DFT results

Crystal & Symmetry & System & Method & Remark & Result \\
\hline
Sb2Si2TaV & P4mm & - & MS2 & - & density of states within about 0.2 eV of the Fermi energy 0.203 states/eV per atom \\
Zr6Al2GaC3 & C2/m & - & PBEsol & - & lowest optical phonon frequency at Γ (imaginary shown as negative) 90.07 cm⁻¹ \\
CsN2V & Fd-3m & - & r2SCAN & - & V/N 18.0 Å³/atom \\
GaIn3N4 & P-43m & - & PET-MAD-S 1.6+D3(BJ) (machine-learned potential) & - & ΔEf -0.27 eV/atom \\
Ba2SnPbO6 & C2/m & -2% uniaxial strain along [100] & MACE-MPA-0 (machine-learned potential) & - & V/N 15.4 Å³/atom \\
Ba2N2H & C2/c & +2% biaxial strain in the (001) plane & r2SCAN & - & lattice parameter along the a axis 14.46 Å; b-axis lattice constant 4.335 Å; lattice parameter c 6.987 Å; mass density 4.731 g/cm³; average distance from each atom to its closest neighbor 2.123 Å; shortest bond length from N to its first coordination sphere 1.280 Å \\
In4PSb3 & Amm2 & - & PET-OMAD-S (machine-learned potential) & - & ΔEf -0.07 eV/atom \\
BaCd4In4Sr3 & Pm & - & PET-OMat-S (machine-learned potential) & without LO-TO splitting & highest phonon wavenumber at q = 0 (without LO–TO splitting) 130 cm⁻¹ \\
Ge5HfN8 & R-3m & - & M11-L & - & computed band gap Eg 0.94 eV \\
Co2GaGe2 & P-3m1 & - & SevenNet-l3i5 (machine-learned potential) & - & C44 23.88 GPa; Poisson's ratio from the Hill-averaged bulk and shear moduli 0.363; longitudinal sound speed in the polycrystalline material 4.703 km/s; isotropic aggregate VS 2.182 km/s; θD from the mean sound velocity 304.1 K \\
Ti4N & Cmmm & - & MACE-MPA-0 (machine-learned potential) & - & ΔEf -0.79 eV/atom \\
CrB4 & Immm & -1.6% uniaxial strain along [100] & revTPSS & - & computed band gap Eg 0.00 eV \\
AgCdLiSe3SiTe & P1 & - & r2SCAN & - & ΔEf -0.63 eV/atom \\
BiC2O3 & C2/m & under biaxial strain of -1.6% in the (100) plane & evGW@r²SCAN & - & computed band gap Eg 4.61 eV \\
BrFNa2 & P4/mmm & - & SCAN+rVV10 & doubtful: the cell and its end members may not have kept one structure & ΔE_mix vs. Fm-3m NaF and Fm-3m NaBr 243.8 meV/atom \\
Ge3NiSr & I4mm & - & PET-OMat-S (machine-learned potential) & - & ΔEf -0.46 eV/atom \\
CaZrH6 & Fm-3m & - & HSE06 & - & V/N 18.0 Å³/atom \\
BaP2Zr & R-3m & - & PET-OMAD-S (machine-learned potential) & - & C44 59.94 GPa; Poisson's ratio from the Hill-averaged bulk and shear moduli 0.262; longitudinal sound speed in the polycrystalline material 5.113 km/s; isotropic aggregate VS 2.903 km/s; θD from the mean sound velocity 332.7 K \\
TaAg2Al3 & P4mm & - & SOGGA11 & without LO-TO splitting & highest phonon wavenumber at q = 0 (without LO–TO splitting) 270 cm⁻¹ \\
Ag2Ba4CoCuN2 & I4/mmm & - & PBEsol & without LO-TO splitting & highest phonon wavenumber at q = 0 (without LO–TO splitting) 813 cm⁻¹ \\
CuAl2AsTe2 & I-4m2 & - & PET-OMat-S (machine-learned potential) & - & ΔEf -0.38 eV/atom \\
Ag3S2Se2V & Cmm2 & - & PBEsol & - & reciprocal of the direction-averaged inverse hole effective mass 0.636 m_e; Hill-averaged shear modulus GH 11.18 GPa; isotropic Young's modulus in the Voigt–Reuss–Hill (VRH) scheme 29.59 GPa; Poisson's ratio from the Hill-averaged bulk and shear moduli 0.324; longitudinal sound speed in the polycrystalline material 3.013 km/s \\
Sc4Ga3N7 & R3m & - & r2SCAN & - & mass density 5.492 g/cm³; average distance from each atom to its closest neighbor 2.180 Å; lattice parameter along the a axis 3.115 Å; lattice parameter c 52.59 Å; average nearest-neighbor distance at the 6-coordinate Ga site 2.156 Å \\
AuCuIn2Te4 & I-42m & - & PET-OMat-S (machine-learned potential) & without LO-TO splitting & highest phonon wavenumber at q = 0 (without LO–TO splitting) 162 cm⁻¹ \\